DFT results

Within r2SCAN, a random alloy of Gd0.25Sc0.75AlO3 (Pnma) is found to have a mixing enthalpy of 24.5 meV/atom, an interaction parameter Ω of 0.653 eV per shared site, a total spin moment per atom of 0.00 μ_B/atom, a density of 5.12 g/cm³ and a unit-cell volume increase over the Vegard value of 0.6 %. A random solid solution of TaNbC (No. 164) was studied in r2SCAN, where its mixing enthalpy equals -1.2 meV/atom, its interaction parameter Ω equals -0.007 eV per shared site, its density equals 11.33 g/cm³ and its unit-cell volume increase over the Vegard value equals 0.0 %.